Calculated properties

Within v2-sregTM, Ni5GaP (P4/mmm) (-2% biaxial strain in the (100) plane) is found to have a density of states within about 0.2 eV of the Fermi level of 0.178 states/eV per atom.
the strontium tin titanium oxide SrSn3Ti4O12 (No. 38) (uniaxially strained by -1.5% along [010], zero transverse strain) was studied in M06-SX, where its computed smallest direct gap equals 2.775 eV.